wurtzite AlN (P63mc), Zr on Al's site next to Zr on Al's site, charge -1, spin 1/2, about Cs symmetry, nucleus: Al with 4 N at 1.80 to 1.92 Å, 3.2 Å from the atom with the most spin, mean of 2 alike by r2SCAN on HSE06 geometries (remark: the isotropic part lacks core polarization) -> a_iso(²⁷Al) 23.8 MHz, axial part b of the aluminum-27 hyperfine interaction (A∥ = A_iso + 2b) 1.49 MHz
θ-Al₂O₃, vacancy-N pair (V_Al–N_O), charge -2, spin 1, on the Al site with 4 O at a mean 1.77 Å and the O site with 3 Al at a mean 1.83 Å, about Cs symmetry, nucleus: Al with 4 O at 1.75 to 1.81 Å, 4.05 Å from the atom with the most spin by PBEsol on HSE06 geometries (remark: the isotropic part lacks core polarization) -> a_iso(²⁷Al) 6.88 MHz, axial part b of the aluminum-27 hyperfine interaction (A∥ = A_iso + 2b) 0.88 MHz